Simulation summary

With PET-OMat-S (machine-learned potential), we obtain for Au2LiMn (Fm-3m) (under an applied pressure of 2 GPa) a volume of 15.5 Å³/atom. Calculations on a two-dimensional structure of Cl6CoNi2 with DFT-PBEsol yield an ionization energy of 6.19 eV. With DFT-PBEsol, we obtain for Cl2F3Na5 (R-3m) (under an applied pressure of 3 GPa) a computed band gap of 4.08 eV. Calculations on ordered Sn0.5Ge0.25Si0.25 (P-4m2) (uniaxial strain ε = -0.5% along [110]) with DFT-r2SCAN yield a mean transverse strain of 0.146 %. Calculations on CdO3Sn (Pnma) (uniaxial strain ε = +0.75% along [010]) with DFT-r2SCAN yield a volume of 12.3 Å³/atom. Calculations on Ge2HfNb (R-3m) with LDA (VWN) yield a density of states within about 0.2 eV of the Fermi level of 0.583 states/eV per atom and a mean Fermi velocity of 3.917 10⁵ m/s. With rev-vdW-DF2, we obtain for a two-dimensional structure of ordered HfS0.5Se1.5 (remark: doubtful) a mean electron mass of 0.38 m_e. With MACE-MPA-0 (machine-learned potential), we obtain for Cu3O4V (I-42m) (uniaxial [100] strain of +3%, laterally clamped) an energy relative to the unstrained cell of 4.870 meV/atom and a uniaxial stress, positive in tension of 4.147 GPa.